crystal; space group; case; theory; result; expt.
WSTe; R3m, no. 160; -; r2SCAN+rVV10; calculated smallest direct gap 1.653 eV; -
RaSrBiAsO6; R3, no. 146; on the lattice of BaSrBiAsO6; M11-L; calculated smallest direct gap 3.330 eV; -
TlGaSSe; C2/m, no. 12; +3% uniaxial strain along [100]; DD-r2SCANH; calculated smallest direct gap 1.337 eV; -
YCuOSe; P4/nmm; -; DFT-HSE06; calculated smallest direct gap 2.426 eV; optical gap = 2.58 eV (tetragonal, powder, direct, diffuse reflection)
Cu2HgSiSeS2Te; Cm; -1.5% uniaxial strain along [100], other dimensions held; DFT-HSE06; "calculated smallest direct gap 1.247 eV; energy relative to the unstrained cell 1.981 meV/atom; uniaxial stress, positive in tension -1.891 GPa"; -
wurtzite beryllium selenide; P63mc, no. 186; -; rev-vdW-DF2; calculated smallest direct gap 4.031 eV; BeSe (zincblende, F-43m): smallest direct gap = 5.5 eV (direct gap at zone centre)
Cs2TeBr4I2; I4/mmm, no. 139; -; DFT-HSE06; "calculated smallest direct gap 2.661 eV; hole mass (harmonic mean over directions) 1.136 m_e"; -
NaBaAgSnS4; I-4, no. 82; at 3 GPa; DFT-PBEsol; calculated smallest direct gap 1.593 eV; -